Calculated properties

| formula | symmetry | system | experimental value | functional | remark | result |
|---|---|---|---|---|---|---|
| RuW23N48 | C222 | - | - | r2SCAN | - | largest atomic magnetic moment 0.50 μ_B; μ_0M_s 0.00 T; FM stabilisation energy against the most favourable competing order -27 meV per magnetic atom |
| Ca2Pt3Ga | R-3m, rhombohedral | neutral Pt vacancy, Pt-rich chemical potentials | - | r2SCAN | - | formation energy 2.50 eV |
| (102)-oriented ScRhSi surface | Pnma, orthorhombic | - | - | r²SCAN+rVV10 | - | E_surf 2.13 J/m2 |
| Sr2GeO4 | P2_1/c, monoclinic | - | - | HSE06 | - | theoretical electronic band gap 5.48 eV |
| Hf4AlSi | P4/mcc, tetragonal | - | - | r2SCAN | - | atomic volume 19.4 Å^3/atom |
| forsterite (Mg2SiO4) | Pnma | - | band gap 7.8 eV (forsterite) | HSE06 | - | theoretical electronic band gap 6.70 eV |
| Hf5C4O | I4/m | - | - | r2SCAN | - | atomic volume 12.3 Å^3/atom |
| Sc2Rh5Si | Cmmm, orthorhombic | - | - | r2SCAN | - | ΔH_f -0.91 eV per atom |
| Nb3Sb2Te5 | I-43m | - | - | HSE06 | - | theoretical smallest valence-to-conduction band separation at the same k-point 1.49 eV; theoretical band gap in the presence of spin-orbit coupling 1.16 eV |
| SrAgGe2 | Pnma, orthorhombic | - | - | r2SCAN | - | magnetic moment per atom 0.00 μB/atom |
| Y2InGe2 | P4/mbm | - | - | r2SCAN | - | ΔH_f -0.81 eV per atom |
| (10-10)-oriented Lu2Mn12P7 surface | P-6, hexagonal | - | - | r2SCAN | on the Mn2P side of (10−10), next to Mn | H2 dissociation barrier relative to the adsorbed molecule at the r2SCAN level 0.00 eV; adsorption energy ΔE_ads of H2 dissociated into neighboring fragments, calculated with r2SCAN -1.38 eV; transition-state (TS) energy for H2 splitting at the r2SCAN level -0.29 eV |